According to PET-OMat-S (machine-learned potential), Pd4Co4Si3Ge [I4mm] has a K0 of 172 GPa.

At the BLYP level, BaSrPt [P4/nmm] shows a density of states within about 0.2 eV of the Fermi energy of 0.486 states/eV per atom.

At the DFT-LDA level, Pb4SnSe2Te3 [R3m] (remark: doubtful: it includes the strain energy of another functional's geometry) shows a formation energy of -0.43 eV/atom.

At the SOGGA level, Ga2Se2Te [I41md] (-0.75% (001) biaxial strain) shows a calculated direct band gap of 1.630 eV.

At the r²SCAN+rVV10 level, CrP2Se6 [R3] (+3% (0001) biaxial strain) shows a cell parameter a of 6.342 angstrom, a lattice parameter c of 19.71 angstrom, a ρ of 4.265 g/cm3, a mean distance to the closest neighbouring atom of 2.243 angstrom, a smallest first-neighbour distance of phosphorus of 2.181 angstrom and a longest P bond length in the first coordination shell of 2.215 angstrom.

At the PBEsol+DMFT level, MoP [P-6m2] (+3.6% shear strain between [11-20] and [0001]) shows a largest persistent d-electron local moment in the paramagnet of 0.099 μ_B, a largest instantaneous d-shell magnetic moment of 1.715 μ_B and a quasiparticle mass renormalization of 1.085.

According to r2SCAN meta-GGA, Ba2La2O5 [P21/c] has a volume of 18.1 Å³ per atom.

According to HISS, Co2FePd [P4/nmm] has a density of states within about 0.2 eV of the Fermi energy of 0.310 states/eV per atom, a spin polarization near EF of -40.43 % and a maximum site-projected spin moment of 3.252 μ_B.